DFT results

compound; symmetry; method; result; measured
MoSb₂O₈; P-1; DFT-r2SCAN; "mass density 4.83 g/cm3; E_coh per atom 4.65 eV atom⁻¹"; -
Lu2MnSi4; Amm2; DFT-r2SCAN; "mass density 7.12 g/cm3; ΔE vs. competing phases 97 meV per atom; E_coh per atom 4.86 eV atom⁻¹; electronic density of states at the Fermi level N(EF) 0.35 per eV per atom"; -
magnesium rhodium germanide MgRh₂Ge₂; P-3m1; DFT-HSE06; "mass density 7.82 g/cm3; ΔE vs. competing phases 119 meV per atom"; -
Fe₂MnAl intermetallic; I4/mmm; DFT-r2SCAN; "mass density 6.36 g/cm3; ΔE vs. competing phases 86 meV per atom; E_coh per atom 4.14 eV atom⁻¹; electronic density of states at the Fermi level N(EF) 0.73 per eV per atom"; -
Fe5Ni6Ga; P-3m1; DFT-r2SCAN; "mass density 8.54 g/cm3; ΔE vs. competing phases 62 meV per atom; E_coh per atom 4.60 eV atom⁻¹; electronic density of states at the Fermi level N(EF) 0.61 per eV per atom"; -
calcium scandium indium telluride CaSc₇In₈Te₁₆; C2/m; DFT-r2SCAN; "mass density 5.56 g/cm3; ΔE vs. competing phases 34 meV per atom; E_coh per atom 3.69 eV atom⁻¹; electronic density of states at the Fermi level N(EF) 0.07 per eV per atom"; -
strontium cadmium tin oxide Sr₄CdSn₁₁O₁₆; P1; DFT-r2SCAN; "mass density 5.77 g/cm3; ΔE vs. competing phases 101 meV per atom; E_coh per atom 4.60 eV atom⁻¹"; -
Ba₈Ga₃ intermetallic; C2/m; r²SCAN+rVV10; "mass density 4.71 g/cm3; ΔE vs. competing phases 4 meV per atom; E_coh per atom 2.73 eV atom⁻¹; electronic density of states at the Fermi level N(EF) 0.53 per eV per atom"; -
AlAsO4; R-3; r²SCAN+rVV10; "mass density 4.13 g/cm3; ΔE vs. competing phases 184 meV per atom; E_coh per atom 5.09 eV atom⁻¹"; AlAsO4 (P3121): density = 3.25 g/cm³
tungsten sulfide W₁₉S₃₆; R3; r²SCAN+rVV10; "mass density 7.60 g/cm3; ΔE vs. competing phases 61 meV per atom; E_coh per atom 5.75 eV atom⁻¹"; -
gadolinium lutetium oxide Gd₅Lu₃O₁₂; R-3; DFT-r2SCAN; "mass density 8.30 g/cm3; ΔE vs. competing phases 9 meV per atom; E_coh per atom 7.12 eV atom⁻¹"; -
potassium calcium indium iodide KCaInI₄; Pnma; DFT-r2SCAN; "mass density 3.89 g/cm3; E_coh per atom 2.90 eV atom⁻¹"; -
Rb₂Ge₂Se₅; Cm; r²SCAN+rVV10; "mass density 3.86 g/cm3; E_coh per atom 3.36 eV atom⁻¹"; Rb2Ge2Se5 (phase not stated): density = 4.04 g/cm³ (calculated from X-ray cell)
SrZrO3; R-3; DFT-r2SCAN; "mass density 5.03 g/cm3; ΔE vs. competing phases 69 meV per atom; E_coh per atom 6.72 eV atom⁻¹"; SrZrO3 (perovskite, Pnma): density = 5.458 g/cm³ (from unit-cell volume)
Zn8Ge3SiO16; P-4m2; DFT-r2SCAN; "mass density 5.99 g/cm3; ΔE vs. competing phases 59 meV per atom; E_coh per atom 4.45 eV atom⁻¹"; -
aluminium oxyhydroxide (AlO(OH)); R3m; vdW-DF-cx; "mass density 3.15 g/cm3; ΔE vs. competing phases 20 meV per atom"; AlO(OH) (diaspore, Pnma): density = 3.39 g/cm³